Computed values

the gas-phase silylation MoO2F2 + SiH2Cl2 → MoO2(SiHCl2)F + HF
functional: ωB97X-D3(BJ)
newly formed H–F bond distance in product 2: 0.93 Å
Mayer bond order of the new H-F bond in the second product: 0.97

tetragonal (P42/nmc) ZrO2 with Ga on 6.25% of the cation sites and V on 6.25% of the cation sites, stress-free, one quasi-random Zr28Ga2V2O64 cell
functional: DFT (LDA)
remark: not checked against measurements; the tetragonal cell is distorted, and is tetragonal only on average
calculated band gap (counting any defect levels): 2.52 eV

Si-terminated IrSi(011) with one Ir atom 0.6 Å below the surface replaced by N, cell edges b₀ < a₀ < c₀, N sits off the site in the optimized structure
functional: rev-vdW-DF2
remark: this method missed its lab check on pure metals; reference state: a whole plane shifted sideways, so it may depend on the slab's size
segregation energy relative to the equivalent site 3.5 Å below the surface (negative if this site is favored): -0.25 eV

AlN (wurtzite), In content 33.3% of cation sites, single-domain (0001) epitaxial film, 0% biaxial strain, alloy modeled by one Al₃₂In₁₆N₄₈ SQS
functional: r2SCAN+rVV10
remark: this method missed its lab check
effective piezoelectric coefficient d33,f of a clamped film along the film normal: 3.93 pm/V

gaseous SiH3(OMe), name: methoxysilane
functional: ωB97M-V without VV10//ωB97X-D3(BJ)
remark: not checked against measurements
electronic contribution to the mean static polarizability: 6.71 Å^3

a free-standing (001) film of 6 cation layers cut from tetragonal (P42/nmc) HfO2, indexed on a 3.6 × 3.6 × 5.2 Å cell, with 4 H2O taken up on each face per 25 Å² cell
functional: LDA on r2SCAN+rVV10 geometries
remark: not checked against measurements; the film left that phase as it relaxed, and what it became depends on the search; some molecules are loosely bound and turn easily; sensitive to the arrangement of H
absolute value of the vacuum-level discontinuity across the film: 1.29 eV

4H-SiC(0001) with single-bilayer steps and hydrogen passivation everywhere but the reaction site, reaction H2(g) + Cl* → H* + HCl(g) (exchange with a surface group; the two bonds swap partners) at a surface C atom at a step's edge, H bonded to a neighbouring C, A = 2.62 nm² per cell
functional: r2SCAN+rVV10
remark: other bonds change too
change in activation energy on including ZPE, with the adsorbed state as the initial state: 0.01 eV
zero-point vibrational contribution to the energy of the activated complex, relative to the separated reactants: 0.05 eV
ΔZPE of reaction (separated reactants → separated products): 0.16 eV

the gas-phase ion-pair formation e⁻ + Ru(allyl)I(CO) → RuI(CO)⁻ + allyl⁺ + e⁻
functional: PBE0-D3(BJ)//ωB97X-D3(BJ)
remark: not checked against measurements
thermodynamic threshold energy at 0 K: 8.81 eV